{"formula": "Hf4Se7Te", "sg": "P3m1", "xc": "HSEsol", "density of states within about 0.4 eV of the Fermi energy [states/eV per atom]": 0.121}
{"formula": "NbMnAl", "sg": "P63/mmc", "case": "spins alternating (0001) planes", "xc": "HSE06 hybrid DFT", "density of states within about 0.4 eV of the Fermi energy [states/eV per atom]": 0.724, "largest single-site spin moment (m_max) [Bohr magnetons]": 4.011, "energy referenced to the solution from a ferromagnetic initial guess [meV per Mn atom]": 514.7}
{"formula": "NiPdPt2Zr4", "sg": "P1, #1", "xc": "GGA-PBEsol", "density of states within about 0.4 eV of the Fermi energy [states/eV per atom]": 0.804}
{"formula": "BC3Ga4V8", "sg": "R3m, #160", "case": "-0.8% biaxial strain in the (0001) plane", "xc": "r2SCAN meta-GGA", "density of states within about 0.4 eV of the Fermi energy [states/eV per atom]": 0.491, "energy relative to the unstrained structure [meV/atom]": 1.669, "average in-plane stress (tensile positive) [GPa]": -2.940}
{"formula": "MoN2W", "sg": "P-6m2, #187", "xc": "r2SCAN meta-GGA", "density of states within about 0.4 eV of the Fermi energy [states/eV per atom]": 0.547}
{"formula": "BaMn2PSb", "sg": "I4mm, #107", "case": "spins alternating (100) planes", "xc": "GGA-PBEsol", "remark": "doubtful: the average over energy may be far from the value at the Fermi level itself, and can even change the other way", "density of states within about 0.4 eV of the Fermi energy [states/eV per atom]": 0.709}
{"formula": "Ti2NbCo4Ge4", "sg": "Immm", "case": "+1.5% biaxial strain in the (010) plane", "xc": "GGA-PBEsol", "density of states within about 0.4 eV of the Fermi energy [states/eV per atom]": 0.781, "energy relative to the unstrained structure [meV/atom]": 6.155, "average in-plane stress (tensile positive) [GPa]": 4.782}
{"formula": "Ag4Se8Sn3", "sg": "R-3m, #166", "xc": "DFT-LDA", "density of states within about 0.4 eV of the Fermi energy [states/eV per atom]": 0.321}
{"formula": "Al5Ge4Rh2Y6Zn", "sg": "Amm2, #38", "xc": "GGA-PBEsol", "density of states within about 0.4 eV of the Fermi energy [states/eV per atom]": 0.307}
{"formula": "Se3Sn4Ta4Te", "sg": "I4mm, #107", "case": "-1% biaxial strain in the (001) plane", "xc": "HSE06+D3(BJ)", "density of states within about 0.4 eV of the Fermi energy [states/eV per atom]": 0.427, "energy relative to the unstrained structure [meV/atom]": 1.727, "average in-plane stress (tensile positive) [GPa]": -1.399}
{"formula": "NbPt4Se8Te2", "sg": "P3m1, #156", "case": "+2.4% biaxial strain in the (0001) plane, other dimensions held", "xc": "rMS-RPBEl", "density of states within about 0.4 eV of the Fermi energy [states/eV per atom]": 0.333}
{"formula": "MoSe2Te10Ti4W", "sg": "Cm, #8", "xc": "rVV10", "density of states within about 0.4 eV of the Fermi energy [states/eV per atom]": 0.808}
{"formula": "Mg2S5Se2Sn5", "sg": "R3m, #160", "case": "-0.8% biaxial strain in the (10-10) plane", "xc": "GGA-PBEsol", "density of states within about 0.4 eV of the Fermi energy [states/eV per atom]": 0.076, "energy relative to the unstrained structure [meV/atom]": 0.885, "average in-plane stress (tensile positive) [GPa]": -0.797}
{"formula": "C2Cr3Ga", "sg": "P63/mmc, #194", "case": "+0.5% uniaxial strain along [11-20]", "xc": "HSE06 hybrid DFT", "density of states within about 0.4 eV of the Fermi energy [states/eV per atom]": 0.279, "near-EF spin polarization [%]": 25.09, "largest single-site spin moment (m_max) [Bohr magnetons]": 2.186}
{"formula": "BaO8V3", "sg": "C2/m, #12", "xc": "DFT-LDA", "density of states within about 0.4 eV of the Fermi energy [states/eV per atom]": 0.324, "near-EF spin polarization [%]": 76.46, "largest single-site spin moment (m_max) [Bohr magnetons]": 0.797}
{"formula": "Au6Sn5", "sg": "C2/m, #12", "xc": "GGA-PBEsol", "density of states within about 0.4 eV of the Fermi energy [states/eV per atom]": 0.382}